m-HfO<sub>2</sub>, N-Ta pair (N<sub>O</sub>–Ta<sub>Hf</sub>), O site with Hf coordination number 4 and average bond distance 2.20 Å, supercell moment 0 μB for charge 0, 1 μB for charge -1 | DD-r2SCAN (remark: from an extrapolated curve; such barriers missed their lab check, and real ones can be far lower) | classical barrier to electron trapping by the defect in charge state 0, from configuration-coordinate curves 0.02 eV
wurtzite AlN (space group P63mc), Re on Al's site, net spin 1 μB at charge +3 and 2 μB at charge +2 | DFT-r2SCAN (remark: such barriers missed their lab check, and real ones can be far lower) | classical activation energy for hole capture at charge +2, from the CC diagram 0.10 eV | activation barrier for capture of a hole at charge +2, Marcus model 0.10 eV
monoclinic ZrO<sub>2</sub> (space group P2<sub>1</sub>/c), Pb at the Zr position, spin-polarized, total moment 0 μB at charge state 0 and 1 μB at charge state -1 | DFT-r2SCAN (remark: one charge is never the lowest (negative U); the host also self-traps holes; such barriers missed their lab check, and real ones can be far lower) | classical activation energy for hole capture at charge -1, from the CC diagram 0.67 eV | activation barrier for capture of a hole at charge -1, Marcus model 0.54 eV
rutile TiO<sub>2</sub> (space group P4<sub>2</sub>/mnm), Mn at the Ti position, spin-polarized, total moment 4 μB at charge state -1 and 5 μB at charge state -2 | DD-r2SCAN (remark: depends on the cell's size; the host also self-traps holes; from an extrapolated curve; such barriers missed their lab check, and real ones can be far lower) | classical activation energy for hole capture at charge -2, from the CC diagram 0.32 eV | activation barrier for capture of a hole at charge -2, Marcus model 0.32 eV